Calculated properties

| Crystal | Case | Functional | Remark | Uncorrected OH incorporation energy at the interface, relative to the stoichiometric interface and to O2 and H2 at 0 K [eV per OH added] |
|---|---|---|---|---|
| (001)-oriented polar orthorhombic ZrO2 (space group Pca2_1) between short-circuited (110)-oriented tungsten electrodes | 8 cation planes thick, bcc W strained to fit the film, abrupt single-domain model, polarization counted from cubic fluorite, with 1/2 O added and 1/2 H added for each outermost cation at its top interface, polarized toward the top interface | PBEsol with a finer k-mesh on r2SCAN+rVV10 geometries | not checked against measurements; includes any change in the interface's reconstruction | -4.26 |